Computed values

At the r2SCAN on HSE06 geometries level, the (C$_{\mathrm{O}}$–N$_{\mathrm{O}}$) defect complex in monoclinic hafnium oxide (charge +2, spin 1/2, on the O site with 3 Hf at a mean 2.08 Å and the O site with 3 Hf at a mean 2.08 Å, about C1 symmetry, nucleus: Hf with 6 O at 2.03 to 2.25 Å and 1 C at 2.38 Å, 2.38 Å from the atom with the most spin) (remark: hardly checked against measurements for such a metal; the orbital term is left out, and may be large; the isotropic part lacks core polarization) shows an isotropic component of the ¹⁷⁷Hf hyperfine tensor of 39.5 MHz and a ¹⁷⁷Hf dipolar HFC A$_{dip}$ (A∥ = A$_{iso}$ + 2A_dip) of 4.52 MHz.
At the PBEsol ΔSCF on r2SCAN+rVV10 geometries level, a surface O atom (bonded to H, and to Si of the adsorbate; 2.1 Å above the adsorbate-free surface's top heavy atom) beside reacted SiH3 (split into Si (on Ir and O), OH (with O from the slab, with no bond to the surface) and 2 × H (on Ir)) on O-covered Ir(111) (0.25 ML, fcc sites, 2×2) (0.98 nm⁻² coverage) (remark: its lab check passed, but had no case like this; other products may be lower) shows an O 1s core-electron binding energy (CEBE) from E$_{F}$ on a scale anchored to one measured line of 532.52 eV.
According to r2SCAN+rVV10, a freestanding (001)-oriented monoclinic Hf$_{0.5}$Zr$_{0.5}$O$_{2}$ (P21/c) thin film with a thickness of 6 cation layers (strained -3% along both in-plane axes, Hf and Zr on alternating atomic planes, nothing adsorbed) (remark: this method missed its lab check) has a deviation of the cation interplanar spacing d_1,2 from its bulk value (planes indexed from the higher-vacuum-level surface) of 0.8 %, a deviation of the cation interplanar spacing d_2,3 from its bulk value (planes indexed from the higher-vacuum-level surface) of 0.4 %, a deviation of the cation interplanar spacing d_3,4 from its bulk value (planes indexed from the higher-vacuum-level surface) of 0.2 %, a deviation of the cation interplanar spacing d_4,5 from its bulk value (planes indexed from the higher-vacuum-level surface) of 0.3 % and a deviation of the cation interplanar spacing d_5,6 from its bulk value (planes indexed from the higher-vacuum-level surface) of 0.5 %.
According to DFT (r2SCAN), orthorhombic Pca2_1 HfO$_{2}$ with La and Y on 6.25% and 6.25% of the cation sites and compensating V_O on 3.12% of the O sites (zero external stress, random alloy modelled by one Hf$_{28}$La$_{2}$Y$_{2}$O$_{62}$ SQS) (remark: not checked against measurements) has a Hill-averaged bulk modulus of 209 GPa and a VRH shear modulus of 89 GPa.
At the PBEsol (partly with r2SCAN force constants) + T-matrix and Boltzmann transport level, interstitial H in diamond cubic Si (Fd-3m) (charge +1, no free-carrier scattering, 1e20 defects/cm³) (remark: the same calculation in r2SCAN missed its lab check on dopants that give free carriers; rough, as an atom is too loosely held to be harmonic; rough, as it relaxed to another structure than r2SCAN's; that move may be an artifact of one k-point; rough, as its distortion may be an artifact of one k-point) shows a mean defect-induced phonon scattering rate at 1 THz of 0.040 ns⁻¹, a mean defect-induced phonon scattering rate at 1.5 THz of 0.24 ns⁻¹, a mean defect-induced phonon scattering rate at 2 THz of 1.1 ns⁻¹, a mean defect-induced phonon scattering rate at 3 THz of 78 ns⁻¹, a mean defect-induced phonon scattering rate at 4 THz of 52 ns⁻¹ and a mean defect-induced phonon scattering rate at 6 THz of 45 ns⁻¹.
According to LC-ωPBE-D3(BJ)/SMD//B3LYP-D4, the aqueous cleavage of the Ge-O bond of Ge(OH)F2-OGe(OH)3 (a cluster model of GeO2) by HCl (3 further explicit waters, etchant at 1 mol/L, its parts already together, an alternative to the lowest path found, associative path) (remark: this method missed its lab check) has a ΔG‡(25 °C, largest rise from reactants or any earlier minimum) of 28.1 kJ mol⁻¹.
According to DFT (r2SCAN), the (Mg$_{\mathrm{Si}}$–Mg$_{\mathrm{Si}}$) defect complex in alpha-quartz silica (charge 0, atom: Mg with 4 O at 1.88 to 2.16 Å, part of the defect) has a ground-state Bader charge of Mg of 1.69 e.
At the r2SCAN molecular dynamics level, the recoil ejection of Al from the surface of adsorbate-free RuAl(110) (kick along the outward normal to the Al atom, which has 6 Al-Ru and 4 Al-Al bonds to the surface and lies 0.01 Å below the highest atom, 1.00 nm² cell at 0 K, one trajectory after a recoil of 7.821 eV) shows a potential energy change at 7.29 fs of 0.53 eV, a potential energy change at 15 fs of 1.59 eV, a potential energy change at 22 fs of 2.69 eV, a potential energy change at 31.51 fs of 3.95 eV, a potential energy change at 42.53 fs of 4.86 eV and a potential energy change at 52.99 fs of 5.42 eV.
At the RPBE//rev-vdW-DF2 level, CH$_{2}$NH adsorbate on NiSi$_{2}$(111), Si-terminated (remark: the same calculation in rev-vdW-DF2 missed its lab check on binding energies) shows a ΔG$_{ads}$ (harmonic approximation, 200 °C, 10 Pa) of 0.52 eV, a ΔG$_{ads}$ (harmonic approximation, 300 °C, 10 Pa) of 0.78 eV and a ΔG$_{ads}$ (harmonic approximation, 400 °C, 10 Pa) of 1.04 eV.
At the optB88-vdW on rev-vdW-DF2 geometries level, an ordered monolayer of the phosphonic acid C10H6F17O3P (R-PO(OH)2 → RPO3H* + ½ H2, R = 1H,1H,2H,2H-perfluorodecyl) on bare Mo(110) surface (2.86 molecules per square nanometre, with 1 in the computational cell) (remark: not checked against measurements; noisy by about 0.05 eV) shows a WF of the uncoated surface of 4.84 eV.
At the hybrid DFT (HSE06) level, Heusler LiAg2In (Fm-3m) (r2SCAN structure) shows an average Fermi velocity of 14.7 ×10⁵ m/s.
According to LC-ωPBE-D3(BJ)/SMD//B3LYP-D4, the reaction of HCl with SiF$_{3}$–OSi(OH)$_{3}$ (model compound for SiO$_{2}$) that cleaves the Si–O linkage in aqueous solution (associative reaction path, 1 M etchant as a preformed complex, 3 added explicit waters) (remark: this method missed its lab check; the change with temperature is unreliable) has a log10(k$_{Eyring}$/s⁻¹) per bond at 80 °C with 1 mol/L pre-associated etchant of 0.4.
According to a collision-limit estimate on PBE0-D3(BJ) with Lindemann falloff, the gas-phase reaction SiBr3I → SiBr2I + Br (remark: not checked against measurements) has a log₁₀ k$_{ub}$ (s⁻¹), upper bound at T = 300 °C and p(N$_{2}$) = 100 Pa of -15.4.
At the HSE06 on r2SCAN geometries level, an In atom (neighbours O at 2.19, 2.20, 2.22, 2.24 and 2.32 Å; nearest metal Zn at 3.05 Å; 1.97 Å from the defect) with the most spin in its sphere at an O vacancy (charge +1; the missing O was bonded to 2 In and 1 Ga; nearest metals In at 2.0 Å, Ga at 2.0 Å, In at 2.1 Å, Ga at 3.3 Å and Zn at 3.5 Å) in amorphous InGaZnO4 (cooled at 3 K/ps) (remark: a learned potential made the glass; it may ionize in a larger cell; this form is never the stable one in HSE06) shows a local s spin magnetization inside the PAW sphere of 0.129 electrons, a p-electron spin moment of the atom within its PAW sphere of 0.059 electrons and a d-orbital spin population in the atom's PAW sphere of 0.006 electrons.
At the DFT (r2SCAN) level, Pca2₁ Hf$_{0.5}$Zr$_{0.5}$O$_{2}$ with Lu on 12.5% and Nb on 12.5% of the cation sites (unstressed, one Hf$_{12}$Zr$_{12}$Lu$_{4}$Nb$_{4}$O$_{64}$ SQS, +P to −P along the lowest unconstrained path located, 32 f.u. switched) (remark: not checked against measurements) shows a ferroelectric switching barrier of 29.1 meV per formula unit.
At the r2SCAN+rVV10 level, the band of the Al-O stretch of OH bonded to two Al (mixed with the motion of the slab's own bonds; one mode per cell) at the reacting site before the step O-HfCl3* + H2O → O-HfCl2(OH)* + HCl (earlier: HfCl4 binds at O-H and loses Cl as HCl) on hydroxylated α-Al$_{2}$O$_{3}$(0001) with a bridging OH density of 15.3 nm⁻² (cell area 1.4 nm²) (remark: less sure, as it couples to atoms that were held) shows a share of the assigned vibration in the band of 56 %.
At the HSE06-D3(BJ)//r2SCAN+rVV10 level, the reaction N-H* + ZrCp(NMe2)3 → N-Zr(NMe2)3* + CpH (ZrCp(NMe2)3 = (cyclopentadienyl)tris(dimethylamido)zirconium) on non-crystalline Si$_{3}$N$_{4}$ with 4.3 surface NH$_{2}$ and 4.3 surface NH per square nanometer (1.16 nm² supercell) (remark: r2SCAN+rVV10 missed its lab check on barriers; its edge-sharing tetrahedra may be unusually reactive; one patch of a glass that a learned potential made; the slab has a lower form) shows an energy barrier with respect to the adsorbed state of 1.55 eV and a ΔE‡ relative to the separated reactants of 0.33 eV.
According to RPBE on rescaled PBEsol geometries, an isolated [100] wire in vacuum, 0.44 nm in diameter, of cubic platinum (Fm-3m) (4 atoms per unit cell) has a density of states at the Fermi level of 1.99 states/(eV atom).
According to ωB97M-V/SMD//B3LYP-D4, the aqueous cleavage of the Si-N bond of SiF3-NHSiH3 (a cluster model of silicon nitride) by water (helped by NH4⁺) (3 additional explicit water molecules, 1 M etchant, associative mechanism) (remark: this method missed its lab check; ωB97M-V's Si-N barriers are far below those from measured etch rates) has a gas-phase electronic contribution to ΔG‡ at 25 °C of 15.4 kJ mol⁻¹, a contribution of implicit solvation to the free energy of activation at 25 °C of -43.9 kJ mol⁻¹, a ΔZPVE term in ΔG‡ (25 °C) of 8.1 kJ mol⁻¹, a thermal enthalpy contribution to the Gibbs free energy of activation at 25 °C of 0.0 kJ mol⁻¹ and an entropy term (-TΔS) of the free energy barrier at 25 °C of 51.9 kJ mol⁻¹.
At the PBEsol on r2SCAN+rVV10 geometries level, a free-standing (0001) film of 5 cation layers cut from layered hexagonal (P63/mmc) ZnO (indexing cell: 3.4 × 3.4 × 4.4 Å, adsorbates: none) (remark: not checked against measurements) shows a surface energy σ (mean of both faces) of 0.47 J m-2, an E$_{rel}$ (ref. bulk WZ, P63mc) of 240.8 meV per cation, an energy of the crystal that it was cut from relative to the bulk wurtzite (P63mc) phase of 122.7 meV per cation and a vacuum-level difference ΔE$_{vac}$ between the two sides (absolute value) of 0.00 eV.
According to RPBE//rev-vdW-DF2, the reaction tmeda* → CH3N(CH2)CH2CH2N(CH3)CH3* + H* on Al/Co-terminated CoAl(110) (tmeda: tetramethylethylenediamine) (remark: the reactant is unbound in this method, so this means little) has a forward barrier E$_{a}$,fwd, referenced to the adsorbed reactant of 0.80 eV.
At the r2SCAN molecular dynamics level, one impact of a neutral 25 eV He atom on bare W(100) (incident along the normal, on a line that passes 0.81 Å from W at the top and 1.67 Å from W 1.5 Å below the top, slab at 0 K, depths below the host's highest atom, negative above it) (remark: one trajectory, not a mean) shows a kinetic energy of the substrate at t = 12.5 fs of 0.60 eV, a kinetic energy of the substrate at t = 14.6 fs of 0.62 eV, a kinetic energy of the substrate at t = 22.4 fs of 1.79 eV, a kinetic energy of the substrate at t = 27.5 fs of 3.25 eV, a kinetic energy of the substrate at t = 30.2 fs of 4.72 eV and a kinetic energy of the substrate at t = 41.2 fs of 6.67 eV.
According to CCSD(T)//ωB97X-D3(BJ), Ir(OH)$_{3}$ → Ir(OH)$_{2}$ + OH (gas phase) (remark: not checked against measurements; a ground state's spin is unsure) has a bond strength (BDE, 0 K) of 3.25 eV.
At the LC-ωPBE-D3(BJ)/SMD//B3LYP-D4 level, the wet-etch step in which aqueous HF$_{2}$⁻ and NH$_{4}$⁺ together break the Si-O bond of the SiO$_{2}$ model Si(OH)$_{2}$F-OSi(OH)$_{3}$ (reactants plus 3 explicit H2O, preformed etchant complex conc. 1 M, associative mechanism, alt. to lowest path found) (remark: this method missed its lab check) shows a ΔG‡(25 °C, largest rise from reactants or any earlier minimum) of 53.0 kJ mol⁻¹.
According to rev-vdW-DF2, AbBcA BaCcB-stacked bilayer In$_{2}$S$_{3}$ (α-In$_{2}$Se$_{3}$ structure) with the tetrahedral sides facing outward (notation starts at the bottom, capitals mark anions, charge added by symmetric dual gating, carriers thermalized at 300 K, structure kept fixed, step is the potential change from the lower vacuum to the upper, each extrapolated to the plane centered between the outermost atoms) (remark: the same calculation in r2SCAN+rVV10 missed its lab check) has a potential step at an n-type carrier density of 3×10¹³ cm⁻² of 7.9 mV.
At the DFT (LDA) level, polar orthorhombic (Pca21) HfO2 with Si on 6.25% of the cation sites (clamped to the polar phase's (111) plane at -1% biaxial strain, in its own lowest orientation, one quasi-random Hf30Si2O64 cell) (remark: not checked against measurements) shows an energy referenced to the polar Pca21 film of 0.0 meV per formula unit.
At the LAK + Landauer transport level, Cl solutes at the symmetric Σ11 (113)[1-10] tilt boundary in fcc Rh (taking the place of rhodium atoms, 1.19 solute atoms per square nanometre) (remark: the same calculation in r2SCAN missed its lab check on pure metals' clean boundaries; may not be converged) shows a segregation-induced change in GB specific resistance of 0.052 fΩ m², an ASR (area-specific resistance) of 0.238 fΩ m², a mean electron reflection probability of 36.1 % and an area-normalised Landauer conductance, G/A of 1.519 ×10¹⁵ S/m².
At the DFT (r2SCAN) level, threefold-coordinated Ge atom bonded to two Ge and one O, close to the HfO$_{2}$/Ge(001) interface (0.4 Å into the Ge from interface 2, the lower (001) face of Ge against HfO2, total charge 0, reaction: Ge• + H2 → Ge-H + H) (remark: one path at one site in one model; the released atom ends up bonded, not free; the start is hardly a minimum; more than one step, with one saddle converged; only H's modes are counted; not checked against measurements) shows a zero-point energy correction to the forward activation energy, with hydrogen of -0.031 eV, a change in forward barrier height due to zero-point energy, deuterated of -0.022 eV, a zero-point energy correction to the reverse barrier for hydrogen of -0.077 eV, a ΔZPE‡_rev (D) of -0.055 eV, a ZPE correction to ΔE$_{rxn}$ with ordinary hydrogen (protium) of 0.046 eV and a ZPE correction to the reaction energy (D) of 0.033 eV.
At the transition-state theory on rev-vdW-DF2//r2SCAN+rVV10 level, the reaction AcOH → C2H3O2* + H* (by C-H scission; AcOH = acetic acid) on clean Cu(111) surface (0.88 nm² supercell, gas pressure 10 Pa) (remark: this method missed its lab check on sticking probabilities; with estimated vibrations) shows a log10(k/s⁻¹) from the adsorbed state at 250 °C of 1.4.
At the PBE0-D3(BJ) level, gaseous GaH2(CF3) shows a dipole moment of the molecule, μ of 2.36 D, an E$_{HOMO}$ of -8.68 eV, a calculated energy difference between the LUMO and the HOMO of 6.39 eV, a ZPE of 69.9 kJ mol⁻¹, a standard molar entropy at 298 K of 340 J/(mol K) and a harmonic frequency of the strongest IR band of 1080 1/cm.
At the r2SCAN+rVV10 level, oxygen-deficient ferroelectric o-phase HfO$_{2}$ (Pca2_1), uncompensated, O-site vacancy fraction 3.12% (epitaxial (001) film, in-plane biaxial strain of 0%, Hf$_{32}$O$_{62}$ supercell) shows an effective CN of Hf of 6.6, a mean Hf bond length of 2.129 Å, an effective CN of O of 3.4 and a mean O bond length of 2.128 Å.
At the DFT (r2SCAN) level, a Ga atom (bonded to 4 O; 2.75 Å from the defect) at interstitial H (charge -1; as a hydroxyl; nearest metals Ga at 2.4 Å, Ga at 2.5 Å, Ga at 2.5 Å, Ga at 2.7 Å and In at 3.3 Å) in amorphous InGaZnO_x (In/Ga/Zn molar ratio 1/3/2) (remark: such values missed their lab check; a learned potential made the glass; it may ionize in a larger cell; metals trap two of the electrons, and in HSE06 such forms are almost never as stable as charge +1) shows a C_Q(⁷¹Ga) of 16.7 MHz and an electric field gradient asymmetry parameter of 0.58.